First-principles data

crystal	space group	case	functional	remark	result
orthorhombic LaRu2B2	Fddd	(111) surface plane	r2SCAN	on (111), next to Ru	r²SCAN barrier height ΔE‡ for dissociating adsorbed CH4 0.59 eV; r2SCAN E_act for surface dissociation of CH4 (gas-phase initial state) 0.391 eV; E_TS(CH4 dissociation, r²SCAN) 0.39 eV
tetragonal ordered In0.5Al0.5Sb	P-4m2	(112) surface plane	r2SCAN	on (112), C next to Al, H to Al and Sb	r²SCAN barrier height ΔE‡ for dissociating adsorbed CH4 1.56 eV; r2SCAN E_act for surface dissociation of CH4 (gas-phase initial state) 1.464 eV; E_FS(CH4 dissociation, adjacent fragments, r²SCAN) 0.53 eV; E_TS(CH4 dissociation, r²SCAN) 1.46 eV
SrGa2As2	P2/m	(210) surface	r2SCAN	on (210), C next to Ga, H to As and Ga	r²SCAN barrier height ΔE‡ for dissociating adsorbed CH4 1.94 eV; r2SCAN E_act for surface dissociation of CH4 (gas-phase initial state) 1.768 eV; E_TS(CH4 dissociation, r²SCAN) 1.77 eV
orthorhombic CsTl5Bi2	Immm	(001) surface plane	r2SCAN	on (001), C next to Cs and Tl, H to Tl	r²SCAN barrier height ΔE‡ for dissociating adsorbed CH4 2.71 eV; r2SCAN E_act for surface dissociation of CH4 (gas-phase initial state) 2.629 eV; E_FS(CH4 dissociation, adjacent fragments, r²SCAN) 2.05 eV; E_TS(CH4 dissociation, r²SCAN) 2.63 eV
ZnGa4As4S	R3m	(11-20) surface	r2SCAN	on (11−20), C next to Ga, H to As	r²SCAN barrier height ΔE‡ for dissociating adsorbed CH4 1.73 eV; r2SCAN E_act for surface dissociation of CH4 (gas-phase initial state) 1.649 eV; E_FS(CH4 dissociation, adjacent fragments, r²SCAN) 0.23 eV; E_TS(CH4 dissociation, r²SCAN) 1.65 eV
CaZn2	Imma	(011) surface	r2SCAN	on (011), C next to Ca, H to Ca and Zn	r²SCAN barrier height ΔE‡ for dissociating adsorbed CH4 1.48 eV; r2SCAN E_act for surface dissociation of CH4 (gas-phase initial state) 1.321 eV; E_FS(CH4 dissociation, adjacent fragments, r²SCAN) 0.80 eV; E_TS(CH4 dissociation, r²SCAN) 1.32 eV
rhombohedral Hf2ZnAl3	R-3m	(10-11) surface plane	r2SCAN	on the Hf side of (10−11), next to Hf	r²SCAN barrier height ΔE‡ for dissociating adsorbed CH4 0.79 eV; r2SCAN E_act for surface dissociation of CH4 (gas-phase initial state) 0.479 eV; E_FS(CH4 dissociation, adjacent fragments, r²SCAN) -0.56 eV; E_TS(CH4 dissociation, r²SCAN) 0.48 eV
monoclinic Y5Si4	P21/c	(100) surface plane	r2SCAN	on (100), C next to Y, H to Si and Y	r²SCAN barrier height ΔE‡ for dissociating adsorbed CH4 0.81 eV; r2SCAN E_act for surface dissociation of CH4 (gas-phase initial state) 0.624 eV; E_FS(CH4 dissociation, adjacent fragments, r²SCAN) -0.46 eV; E_TS(CH4 dissociation, r²SCAN) 0.62 eV
hexagonal MgNi3Rh3P4	P-6m2	(20-21) surface plane	r2SCAN	on the NiP side of (20−21), next to Rh	r²SCAN barrier height ΔE‡ for dissociating adsorbed CH4 0.58 eV; r2SCAN E_act for surface dissociation of CH4 (gas-phase initial state) 0.473 eV; E_TS(CH4 dissociation, r²SCAN) 0.47 eV
In2Se2S	I41md	(110) surface	r2SCAN	on (110), C next to In, H to In and S	r²SCAN barrier height ΔE‡ for dissociating adsorbed CH4 1.60 eV; r2SCAN E_act for surface dissociation of CH4 (gas-phase initial state) 1.488 eV; E_TS(CH4 dissociation, r²SCAN) 1.49 eV
In4As3P	P-43m	(100) surface	r2SCAN	on (100), C next to In, H to In and P	r²SCAN barrier height ΔE‡ for dissociating adsorbed CH4 1.91 eV; r2SCAN E_act for surface dissociation of CH4 (gas-phase initial state) 1.786 eV; E_TS(CH4 dissociation, r²SCAN) 1.79 eV
hexagonal YNi3Sn2	P-62m	(10-10) surface plane	r2SCAN	on (10−10), C next to Y, H to Ni and Y	r²SCAN barrier height ΔE‡ for dissociating adsorbed CH4 1.25 eV; r2SCAN E_act for surface dissociation of CH4 (gas-phase initial state) 1.102 eV; E_TS(CH4 dissociation, r²SCAN) 1.10 eV